First-principles data

With LDA, we obtain for the point defect Nb(Ti) in cubic BIr6Ti2 (Fm-3m, No. 225) (1 out of 8) a density of states within about 0.4 eV of the Fermi level of 0.426 states/eV per atom.